At the HSE06 hybrid DFT level, interstitial Na in alpha-quartz SiO2 [P3221] (charge 0, spin 1/2, about C1 symmetry, nucleus: O with 2 Si at 1.60 to 1.61 Å, 3.75 Å from the atom with the most spin) (remark: this charge is never the stable one) shows a spin-up minus spin-down p occupation in the atom's PAW sphere of 0.004 electrons.
At the HSE06 hybrid DFT level, Ti on Hf's site next to a vacancy of O in monoclinic HfO2 [P21/c] (charge 0, spin 1, on the O site with 3 Hf at a mean 2.08 Å, about C1 symmetry, nucleus: O with 3 Hf at 2.05 to 2.10 Å, 3.65 Å from the atom with the most spin) shows a spin-up minus spin-down p occupation in the atom's PAW sphere of 0.010 electrons.